Compound & Symmetry & Case & Method & Remark & Result & experiment \\
\hline
tetragonal PbCdMg$_2$O$_4$ & No. 99 & - & DFT-LDA & doubtful: it includes the strain energy of another functional's geometry & formation energy -1.8 eV atom⁻¹ & - \\
trigonal Ta$_5$TiC$_6$ & No. 164 & - & PET-OMAD-S (machine-learned potential) & - & average volume per atom 11 Å³/atom & - \\
monoclinic Sn$_3$GeSi$_2$N$_8$ & No. 6 & +1.5% strain along [010], no Poisson relaxation & GGA-PBE & - & total energy per atom referenced to zero strain 2.776 meV atom⁻¹; uniaxial stress (tension positive) 4.443 GPa & - \\
monoclinic Mo$_3$WN$_4$ & No. 10 & - & LDA (VWN) & doubtful: it includes the strain energy of another functional's geometry & relative energy vs. P63mc ordering 6.584 meV atom⁻¹ & - \\
4H-SiC & P63mc & +3% uniaxial strain along [0001], other dimensions held & GGA-PBE & - & electron effective mass 0.35 m_0 & unstrained SiC (4H, P63mc): electron mass = 0.4 m_e (per valley with 3 valleys, used for Richardson constant on (0001)) \\
trigonal MoTiN$_2$ & No. 164 & - & PW91 & doubtful & density of states within about 0.2 eV of the Fermi energy 0.278 states/eV per atom & - \\
CaMgAsI & Pmm2 & - & PBE+D3 & - & electron effective mass 0.21 m_0 & - \\
tetragonal NaSbHf$_2$O$_6$ & No. 121 & - & PET-OMat-S (machine-learned potential) & without LO-TO splitting & highest phonon wavenumber at q = 0 (without LO–TO splitting) 805 cm-1 & - \\